Simulation summary

Task: estimate the r2SCAN+rVV10 result for the band of the O-H stretch of weakly hydrogen-bonded OH bonded to Si (the lower in wavenumber of 2 such; one mode per cell) at the reacting site before the step Ge-O-H* + HfCl4 → Ge-O-HfCl3* + HCl (earlier: GeCl4 binds at O-H and loses Cl as HCl, then H2O replaces the grafted group's Cl with OH, releasing HCl (three times)) on α-cristobalite SiO₂(101) slab bearing 4.9 single silanols (≡Si-OH) per square nanometer of surface (1.6 nm² cell) (remark: such values missed their lab check in r2SCAN+rVV10; rough for a hydrogen-bonded group).
Answer: anharmonic wavenumber (Morse estimate) 3496 cm-1